Simulation summary

* C2UW (space group Pnma), (0 1 0) face, film thickness 8.0 Å: r²SCAN mean nearest-neighbor separation 2.124 angstrom, extent of the slab's atomic coordinates along the surface normal 6.360 angstrom, separation of the closest pair of atoms 2.030 angstrom
* Ba2CuO4Zn (space group P4/mmm), neutral O-site vacancy (V_O) (5-fold site), pure-element reservoirs, 32-atom supercell: vdW-DF2 defect formation enthalpy ΔH_f 3.89 eV
* Co2LaZn5, slab model of the (010) surface, film thickness ~7 Å, plane indexed on the ordered lattice, Ga replacing the outermost Zn atoms: GGA-PBEsol (remark: doubtful) average DOS within approximately ±0.2 eV of the Fermi level 0.642 states/eV per atom
* zeta-Fe2N-type CW2, W-site vanadium, on 1 of 16 sublattice sites: r²SCAN+rVV10 average DOS within approximately ±0.4 eV of the Fermi level 0.459 states/eV per atom
* MoNi5 (space group Cmmm), Pd substituting for Ni (site 3 of 3), 1 in 30: GGA-PBEsol average DOS within approximately ±0.4 eV of the Fermi level 1.062 states/eV per atom
* Mg4N8Nb3Zr (space group R-3m): SCAN average DOS within approximately ±0.4 eV of the Fermi level 0.267 states/eV per atom
* CaO4Sb2 (space group C2/m), neutral Li interstitial (Li_i), pure-element reservoirs, 28-atom supercell: HSE06+D3(BJ) (remark: doubtful: it includes the strain energy of another functional's geometry) defect formation enthalpy ΔH_f -0.30 eV
* AuGa (space group P63/mmc), (11-20) face, film thickness 3.8 Å: r²SCAN (remark: doubtful) work function Φ 4.82 eV
* Ca2HgI4 (space group R-3m): r²SCAN (remark: doubtful: it includes the strain energy of another functional's geometry) formation enthalpy -1.69 eV per atom
* GaHf3MnSb2Zr2 (space group Amm2): GGA-PBEsol (remark: doubtful: the cell and its end members may not have kept one structure) enthalpy of mixing ΔH_mix from the P-62m end members Hf3Zr3GaSb2 and Hf3Mn3GaSb2 57.29 meV per atom
* GaIn2SSe2 (space group P3m1), neutral Se-site vacancy (V_Se) (site 3 of 4), 36-site supercell: HISS theoretical largest energy gap near the Fermi level 1.397 eV, theoretical energy gap between occupied and unoccupied states 1.397 eV
* CuPt3 (space group R-3m), (11-20) face, film thickness 5.4 Å: GGA-PBEsol surface energy γ 2.35 J/m²
* HfSeTa (space group P4/nmm): r²SCAN+D3(BJ) formation enthalpy -0.87 eV per atom
* A15 V3Ge (space group Pm-3n), Nb substituting for Ge, 1 in 8: HSE substitutional energy 1.85 eV
* Mo3N2 (space group R-3c): GGA-PBEsol (remark: without LO-TO splitting) highest-frequency Γ mode without LO–TO splitting 625 cm-1
* La4Pd3PtY6 (space group P1): PET-OMat-S (machine-learned potential) Hill shear modulus 21.61 GPa, polycrystalline Young's modulus (Hill) 55.83 GPa, max. Γ phonon freq. (computed cell) 157.1 cm-1, enthalpy of mixing ΔH_mix from the C2/m end members La2Y3Pt2 and La2Y3Pd2 -0.718 meV per atom, Poisson's ratio from the Hill-averaged bulk and shear moduli 0.292, polycrystalline P-wave velocity 3.318 km s⁻¹